DFT results

DD-r2SCANH run on tetragonal Cs2InBr5 in P4/mmm finished: computed minimum direct energy gap = 4.824 eV